Simulation summary

the reaction RuF5* + SiH3* → RuF4* + SiH3F* on Ru/Si-terminated CsCl-type RuSi(110) / harmonic transition-state theory on optB88-vdW//rev-vdW-DF2 (remark: the same calculation in rev-vdW-DF2 missed its lab check on barriers; the saddle has no imaginary mode on a rigid slab; further bonds break past the saddle) / base-10 logarithm of the per-site forward rate constant in s⁻¹ at 200 °C and unit coverages: -2.9 / base-10 logarithm of the per-site forward rate constant in s⁻¹ at 300 °C and unit coverages: -0.7 / base-10 logarithm of the per-site forward rate constant in s⁻¹ at 400 °C and unit coverages: 0.9 / log₁₀(k_−1/s⁻¹), reverse step, per site with θ = 1 for each reacting adsorbate, T = 300 °C: -8.7
Mo(321) surface reaction step Al(CH3)3(s) + MoCl5(s) → Al(CH3)3Cl(s) + MoCl4(s), with (s) denoting an adsorbed surface species / RPBE//rev-vdW-DF2 (remark: this method puts whole depositions too far uphill) / reaction energy at infinite separation of the adsorbed species: 0.23 eV
the reaction COH* → OH* + C* on Pt(111) / harmonic transition-state theory on r²SCAN+rVV10//rev-vdW-DF2 (remark: the same calculation in rev-vdW-DF2 missed its lab check on barriers) / log10 k_fwd (s⁻¹) at 200 °C: -7.6 / log10 k_fwd (s⁻¹) at 300 °C: -4.1 / log10 k_fwd (s⁻¹) at 400 °C: -1.5 / log₁₀(k_−1/s⁻¹), reverse step, per site with θ = 1 for each reacting adsorbate, T = 300 °C: 5.8
abstraction reaction MoCl5 + SiCl3 → MoCl4 + SiCl4 in the gas phase / PBE0-D3(BJ)//ωB97X-D3(BJ) (remark: the same calculation in ωB97M-V missed its lab check on transition metals' reaction enthalpies) / enthalpy of reaction at 298 K: -267.4 kJ/mol
Sr-doped m-ZrO2 (P21/c, 6.25% cation substitution, 3.12% of O sites vacant for charge compensation, dopants filling successive cation planes normal to the polar-phase c axis), stress-free, Zr30Sr2O62 cell / HSE06 on r²SCAN+rVV10 geometries (remark: not checked against measurements) / HOMO offset relative to the polar orthorhombic Pca2_1 phase, with levels aligned at the anions: 0.01 eV / conduction-band offset relative to the polar Pca21 phase (anion-aligned): 0.12 eV
o-HfO2 (Pca2₁, polar), (001) film at -2% biaxial strain, uniform polarization reversal through the tetragonal structure / LDA (remark: the same calculation in r2SCAN+rVV10 missed its lab check; real films switch at far lower fields) / intrinsic coercive field from the maximum slope of the switching path, forward: 20.1 MV/cm / theoretical intrinsic coercivity from the steepest slope of the polarization-reversal path, backward: 20.0 MV/cm
alpha-Al2O3 (space group R-3c), interstitial Br, in the lowest form on its migration path / GGA-PBEsol (remark: not checked against measurements) / relaxation volume for q = -1, EF at the VBM: 26.7 Å3 / trace of the relaxation volume tensor for q = -1, EF at the CBM: 18.5 Å3
gas-phase reaction Al(CH3CH(CH2)CH3)2(N(CH3)2) → Al(CH3CH(CH2)CH2)(CH3CH(CH2)CH3) + HN(CH3)2 / ωB97M-V//PBE0-D3(BJ) (remark: this method missed its lab check on main-group barriers; the saddle lies below the separated products) / enthalpy barrier at 298 K for one step: 165.7 kJ/mol
a single Ir adatom at a close-packed step of Ta(110) / transition-state theory on PBEsol (remark: the same calculation in r2SCAN+rVV10 missed its lab check on barriers) / terrace diffusion hop rate per path at 25 °C: 0.093 s⁻¹ / terrace diffusion hop rate per path at 100 °C: 40 s⁻¹ / terrace diffusion hop rate per path at 250 °C: 41000 s⁻¹ / terrace diffusion hop rate per path at 400 °C: 1.9e+06 s⁻¹
tetragonal (P42/nmc) Hf0.5Zr0.5O2 with Yb on 12.5% of the cation sites and compensating vacancies on 3.12% of the O sites, stress-free, one quasi-random Hf14Zr14Yb4O62 cell / GGA-PBEsol (remark: not checked against measurements; 4f levels left out) / theoretical bandgap (counting any defect levels): 3.90 eV
Si(001)-(2×1)-H surface, reaction H* + H* → H2(g) (recombinative desorption; both atoms leave one Si atom) with both atoms from the first of two neighbouring top atoms that aren't dimerised (SiH-H and GeH-H), 2.36 nm² cell / r²SCAN+rVV10 (remark: not checked against measurements) / ΔE_rxn (separated products): 1.62 eV / energy of reaction to the adsorbed products (desorption not included): 1.84 eV
the (31-43) twin boundary in hcp Os / r²SCAN + Landauer transport (remark: this method missed its lab check) / areal resistance: 0.929 fΩ m² / mean probability of electron backscattering at the interface: 55.0 % / ballistic Landauer conductance per unit area: 0.5920 ×10¹⁵ S/m²
bare C54-phase TiSi2(001), Ti atom (in Cl3Ti; bonded to 3 Cl, and to 2 Si and 2 Ti of the surface) of reacted TiCl4 (split into Cl3Ti (on Si and Ti) and Cl (on Ti)), coverage 0.64 per nm² / RPBE ΔSCF on r²SCAN+rVV10 geometries (remark: its lab check passed, but had no case like this; the thin slab distorts; the surface is metastable, as it has a lower form; other products may be lower; less sure for a transition metal in a compound) / XPS chemical shift of Ti 2p3/2 from the substrate component: 1.00 eV
aluminum nitride (space group P6_3mc, no. 186), (0001) I2 intrinsic stacking fault, with 2×10²⁰ free holes per cm³ / r²SCAN / expansion normal to the fault plane: 0.07 Å
gaseous SrO⁺, doublet, cation of: strontium monoxide / ωB97X-D3(BJ) / Sr-O internuclear distance: 2.129 Å
polar orthorhombic (Pca21) ZrO2 with Lu on 3.12% of the cation sites and Nb on 3.12% of the cation sites, stress-free, one quasi-random Zr30LuNbO64 cell / r²SCAN (remark: not checked against measurements) / ε∞ (mean): 5.06
rutile tin dioxide, Ru replacing Sn / HSE / zero-phonon line (ZPL) for electron capture at q = +1: 1.52 eV / E_rel (e⁻ capture at q = +1): 0.67 eV / mean phonon energy Eph for capture of an electron by the +1 charge state: 78 meV / lower-bound estimate of the Huang–Rhys parameter S for electron trapping in charge state +1: 8.5 / classical barrier for nonradiative electron capture in the +1 charge state: 0.28 eV / emission peak energy for radiative electron capture in charge state +1: 0.86 eV
hydroxylated (101) surface of α-cristobalite SiO2, 4.9 OH nm⁻², all single silanols, reaction O-SiH3* + H2O2 → O-SiH2(OOH)* + H2 (co-reactant's ligand exchange; following O-H* + SiH3(NiPr2) → O-SiH3* + HNiPr2; the grafted Si is bonded to one O of the surface), 1.63 nm² cell / r²SCAN+rVV10 / TS distance between the two H atoms that become bonded: 0.90 Å / transition-state interatomic distance of the Si–O bond made in the reaction: 2.78 Å / transition-state interatomic distance of the O–H bond broken in the reaction: 1.35 Å / transition-state interatomic distance of the Si–H bond broken in the reaction: 1.82 Å / lower bound on the TS imaginary frequency: 572 cm^-1
RhAl (space group Pm-3m), free-standing 0.77 nm thick (111) film, 9 atomic layers, both faces Al-terminated / PBEsol + non-self-consistent spin-orbit coupling on rescaled r²SCAN geometries / electronic density of states at the Fermi energy, N(EF): 0.288 states/(eV atom)
isolated slab with 8 metal-atom layers built from bulk antipolar Pbca ZrO2 in the (011) orientation, indexed on a 10.1 × 5.3 × 5.1 Å cell, with 6 H2O taken up on each face per 74 Å² cell / r²SCAN+rVV10 (remark: not checked against measurements) / avg. M–H2O bond length (surface H2O, bound to 1 cation): 2.31 Å / mean Bader charge qB of surface H2O ligands bound to 1 metal centre: 0.00 e
gas-phase ion-pair formation e⁻ + AlHMe2 → AlMe2⁺ + H⁻ + e⁻ / r²SCAN-D4//ωB97X-D3(BJ) (remark: not checked against measurements) / 0 K thermochemical limit for the reaction: 9.03 eV
gaseous YCl2(OiPr), name: dichloro(isopropoxo)yttrium / ωB97M-V//ωB97X-D3(BJ) / O 2p character of the orbital vacated on vertical ionization: 60 % / C 2p character of the orbital vacated on vertical ionization: 15 % / H 1s character of the orbital vacated on vertical ionization: 11 % / Cl 3p character of the orbital vacated on vertical ionization: 8 % / rms radius of the orbital vacated by ionization without geometry relaxation: 1.8 Å
[Co(C3H4N2)2(H2O)4]²⁺ in aqueous solution, octahedral, quartet, ligand bound by 2 ring N, protonated at ring N ×2; ligand, in any protonation state: pyrazole / ωB97M-V/SMD//B3LYP-D4 with no outer waters / lowest Wiberg bond order from Co to the ligand's ring N: 0.22 / highest Wiberg bond order from Co to the ligand's ring N: 0.23 / WBI_min(Co–OH2): 0.13 / maximum Co–OH₂ Wiberg bond index: 0.15
one K atom on free-standing monolayer InSe with one Se vacancy in the upper face, where it lands from above / r²SCAN+rVV10 / QB(K): 0.88 e / Hirshfeld spin population of K, N↑ − N↓: 0.01 μB / total spin moment of the cell: 1 μB / minimum K–Se distance: 3.26 Å
oxygen vacancy defect in a monoclinic-phase ZrO2(010) capacitor with top and bottom TiN(001) electrodes and 5.5 more oxygen atoms per nm², 6.7 Å from the electrode's outer plane at interface 2, in the monoclinic ZrO2, at a site bonded to 3 Zr, 9.2×10¹³ per cm² / HSE (remark: one site in one model) / defect charge state with EF aligned to the electrode Fermi level: 2 e / number of electrons transferred from the defect to the electrode (Bader): 0.78 / shortest cross-vacancy Zr-Zr distance: 3.69 Å
an extra Ru atom in amorphous HfAl2O5, charge +3, mean over cells' lowest sites / r²SCAN (remark: a learned potential made the glass) / QB(Ru): 1.40 e / total spin moment of the cell: 2 μB
intermediate in the aqueous cleavage of the Si-O bond of SiH3-OH by F⁻, 3 further explicit waters, etchant at 1 mol/L, associative path; at this point: adduct / ωB97M-V/SMD//B3LYP-D4 / bond order (Wiberg) of the Si–O linkage to the departing fragment: 0.47 / IAO-derived charge of the silicon center: 1.07 e / IAO partial charge of the leaving oxygen atom: -0.87 e / WBI(Si–F, new bond): 0.41
germanium, interstitial Ge, at the measured lattice, charge +1, spin 1/2, about Cs symmetry, nucleus: Ge with 4 Ge at 2.43 to 2.50 Å, 3.63 Å from the atom with the most spin / r²SCAN on HSE06 geometries (remark: this charge is never the stable one; the isotropic part lacks core polarization) / isotropic ⁷³Ge hyperfine constant: -25.9 MHz / anisotropic ⁷³Ge hyperfine coupling constant b (A∥ = a + 2b): -3.56 MHz
O vacancy close to the interface between Al2O3 and 4H-SiC(0001), 0.8 Å into the amorphous Al2O3 from interface 1, the Si face, (0001), of 4H-SiC against Al2O3, at a site bonded to 1 Al + 1 Si / r²SCAN (remark: one site in one model; shallow levels aren't counted; includes a wider rearrangement of the stack; a lower structure may be missing) / stable charge state in the p-type limit (EF at the top of the 4H-SiC valence band): 2 e / equilibrium charge state at EF = EC in 4H-SiC: 0.00 e
aqueous In(OH)2(H2O)-PH2 + H2SO4 reaction (In–P cleavage, InP cluster model), 3 further explicit waters, etchant at 1 mol/L, its parts already together, a path on which the metal first binds the new group / ωB97M-V/SMD//B3LYP-D4 (remark: this method missed its lab check; the metal has fewer neighbors than in many solids, so may react far more easily than its film; the metal may hold too few waters; ωB97M-V's barriers on metals are below measured ones) / Δ‡G at 25 °C (greatest increase from the reactants or any preceding local minimum): 82.8 kJ/mol / log10 of the Eyring rate constant per bond (s⁻¹) at 25 °C and 1 M preassociated etchant: -1.7
Σ51 (551)[1-10] symmetric tilt grain boundary in bcc W / r²SCAN (remark: not checked against measurements) / energy per unit area to cleave the defect-free crystal along the boundary planes: 7.45 J/m²
the gas-phase dissociative electron attachment e⁻ + TaCl4(OPh) → TaCl4 + OPh⁻ / PBE0-D3(BJ)//ωB97X-D3(BJ) (remark: not checked against measurements) / 0 K thermochemical limit for the reaction: 1.06 eV